Computed values

[DFT-r2SCAN] Cd3O6Re (space group P21/c): formation energy = -1.44 eV/atom